NiSbS in P213, r2SCAN structure
functional: hybrid DFT (HSE06)
ballistic conductance per unit area across the (001) plane: 0.236 ×10¹⁵ S/m²
ballistic conductance per unit area across the (110) plane: 0.227 ×10¹⁵ S/m²
ballistic conductance per unit area across the (111) plane: 0.227 ×10¹⁵ S/m²